Simulation summary

Formula, Symmetry, Case, Theory, Remark, Result
monoclinic InMnF3(100) surface, C2/m, 21.6 Å film, hybrid DFT (HSE06), not the ground state, mean distance to the nearest neighbour 2.099 Å; distance between the film's outermost nuclei 20.03 Å; shortest distance between two atoms 1.984 Å
trigonal CoCuSn2(10-10) surface, P-3m1, 13.8 Å film, DFT (r2SCAN), -, mean distance to the nearest neighbour 2.525 Å; distance between the film's outermost nuclei 12.32 Å; shortest distance between two atoms 2.491 Å
rhombohedral Cr2RhN(11-20) surface, R3m, 8.0 Å film, DFT (r2SCAN), -, mean distance to the nearest neighbour 2.032 Å; distance between the film's outermost nuclei 7.271 Å; shortest distance between two atoms 1.819 Å
NiS2, -, "slab model of the (100) surface, about 9 Å thick, with Se for the outermost S", DFT-PBEsol, -, mean distance to the nearest neighbour 2.178 Å; height between the outermost atoms 8.688 Å; distance from a replaced site to the nearest atom of the rest of the film 2.240 Å
tetragonal Mg3PtAu2(110) surface, P4/mmm, 11.2 Å film, DFT (r2SCAN), -, mean distance to the nearest neighbour 2.732 Å; distance between the film's outermost nuclei 9.181 Å; shortest distance between two atoms 2.603 Å
monoclinic Rb2TaF2Br4(110) surface, C2/m, 5.9 Å film, DFT (r2SCAN), -, mean distance to the nearest neighbour 2.457 Å; distance between the film's outermost nuclei 3.626 Å; shortest distance between two atoms 1.920 Å
tetragonal La2AsTe(110) surface, P4/mmm, 6.3 Å film, DFT (r2SCAN), -, mean distance to the nearest neighbour 3.057 Å; distance between the film's outermost nuclei 3.821 Å; shortest distance between two atoms 2.922 Å
Zr3Ti2TaN6, C2/m, "(010) surface, 14.0 Å film", DFT (r2SCAN), -, mean distance to the nearest neighbour 2.127 Å; distance between the film's outermost nuclei 12.43 Å; shortest distance between two atoms 1.976 Å
orthorhombic FeNi2(001) surface, Cmcm, 5.2 Å film, DFT (r2SCAN), -, mean distance to the nearest neighbour 2.434 Å; distance between the film's outermost nuclei 3.560 Å; shortest distance between two atoms 2.409 Å
rhombohedral Ca2Pd6Si(0001) surface, R-3m, 20.2 Å film, DFT-PBEsol, -, mean distance to the nearest neighbour 2.440 Å; distance between the film's outermost nuclei 17.83 Å; shortest distance between two atoms 2.267 Å
Ge3O4, Pbam, "(010) surface, 20.9 Å film", hybrid DFT (HSE06), -, mean distance to the nearest neighbour 1.910 Å; distance between the film's outermost nuclei 19.44 Å; shortest distance between two atoms 1.796 Å
hexagonal CaScB4(11-20) surface, P6/mmm, 4.8 Å film, DFT (r2SCAN), -, mean distance to the nearest neighbour 1.992 Å; distance between the film's outermost nuclei 3.831 Å; shortest distance between two atoms 1.662 Å
Hg2ZnSeTe2, Cm, "(010) surface, 8.8 Å film", DFT (r2SCAN), -, mean distance to the nearest neighbour 2.563 Å; distance between the film's outermost nuclei 7.335 Å; shortest distance between two atoms 2.391 Å
trigonal RuRh2(11-20) surface, P-3m1, 6.7 Å film, DFT (r2SCAN), -, mean distance to the nearest neighbour 2.554 Å; distance between the film's outermost nuclei 5.153 Å; shortest distance between two atoms 2.506 Å
hexagonal Nb2BAs(11-20) surface, P6_3/mmc, 8.4 Å film, DFT (r2SCAN), -, mean distance to the nearest neighbour 2.310 Å; distance between the film's outermost nuclei 7.274 Å; shortest distance between two atoms 2.180 Å
monoclinic Ni3AgSn2Sb(010) surface, Cm, 8.2 Å film, DFT (r2SCAN), -, mean distance to the nearest neighbour 2.527 Å; distance between the film's outermost nuclei 6.674 Å; shortest distance between two atoms 2.443 Å